DFT results

The (130) surface of MgZr2N3 (space group Immm) was studied in r²SCAN, where its electron work function equals 2.1 eV.

the rhombohedral La₂MgSi₂S₂(0001) surface (space group R-3m, #166) was studied in PBEsol, where its electron work function equals 2.6 eV.

Within r²SCAN, the trigonal Ta-V-Mn compound Ta₂VMn₃(10-14) surface (space group P-3m1, #164) (spin-unpolarized) is found to have an electron work function of 3.8 eV.

The (212) surface of LiInSn2 (space group P4/mmm) was studied in r²SCAN, where its electron work function equals 4.0 eV.

Within r²SCAN, the (111) surface of Li3Cd (space group Pm-3m) is found to have an electron work function of 3.5 eV.

Within r²SCAN, the (0001) surface of BiScGaO4 (space group R-3m) is found to have an electron work function of 1.9 eV.

Within r²SCAN, the orthorhombic Sc-Ni-Zn compound ScNiZn(041) surface (space group Cmcm, #63) (spin-unpolarized) is found to have an electron work function of 3.6 eV.

the rhombohedral Ta₂CAs₂(0001) surface (space group R-3m, #166) was studied in r²SCAN+rVV10, where its electron work function equals 5.8 eV.

the monoclinic titanium molybdenum carbide TiMoC₂(31-1) surface (space group C2/m, #12) was studied in r²SCAN, where its electron work function equals 3.9 eV.

the rhombohedral Gd-Ir-Zn compound Gd₂Ir₃Zn(02-21) surface (space group R-3m, #166) was studied in r²SCAN, where its electron work function equals 3.8 eV.

Within r²SCAN, the tetragonal lithium strontium oxide LiSrO(110) surface (space group P4/nmm, #129) is found to have an electron work function of 2.2 eV.

Within r²SCAN, the (001) surface of CaCu2Ga8 (space group I4/mmm) is found to have an electron work function of 3.2 eV.